Simulation summary

With DFT (r2SCAN), we obtain for rock-salt NaCl (space group Fm-3m) an a of 5.586 Å, a density ρ of 2.227 g/cm^3, an average nearest-neighbor distance of 2.793 Å and a minimum atomic pair distance r_min of 2.793 Å. In the lab, NaCl (Fm-3m) shows a = 5.64 Å (cubic) and a density of 2.17 g/cm³ (halite, from specific gravity).

With rVV10, we obtain for ordered PtTeSe1.5S2.5 (space group P1) an average volume per atom of 23.8 Å^3/atom.